First-principles data

## IrCl3 adsorbed on Ir(111) precovered with 11.6 Al per nm², 1.03 nm² cell
rev-vdW-DF2 results
remark: an adsorbed state may be short-lived; it may split as it lands; the search may have missed a lower arrangement of the layer
shortest interfacial Ir–Al bond, adsorbate Ir to surface Al: 2.45 Å
shortest interfacial Cl–Al bond, adsorbate Cl to surface Al: 2.28 Å
maximum Ir-Cl bond length within the adsorbate: 2.39 Å